Simulation summary

| Compound | Symmetry | Method | Debye temperature derived from elastic moduli [K] |
|---|---|---|---|
| magnesium germanium nitride | R3̄m, No. 166 | PET-OMat-S (machine-learned potential) | 788.6 |